{"formula": "MoTiS2Se2", "sg": "P3m1, #156", "case": "substitutional As on the S site (As_S) (next to 3 Mo), 25% As doping", "xc": "LDA", "density of states within about 0.4 eV of the Fermi level [states/eV per atom]": 0.488}
{"formula": "Ni4Rh", "sg": "Immm, #71", "xc": "LDA", "theoretical band gap [eV]": 0.00}
{"formula": "cubic barium chloride", "sg": "Fm-3m, #225", "xc": "r²SCAN", "theoretical widest gap near the Fermi level [eV]": 5.972, "theoretical gap between filled and empty levels [eV]": 5.972}
{"formula": "TiNbGe4", "sg": "F222", "xc": "MACE-MPA-0 (machine-learned potential)", "lowest optical phonon at the zone centre (negative if imaginary) [cm⁻¹]": 102.2}